Zn2CdCa3N2As2 (Pm) | WC (remark: doubtful: it includes the strain energy of another functional's geometry) | energy of mixing from Ca2ZnNAs and Cd2ZnNAs in the P21/m structure -31.46 meV/atom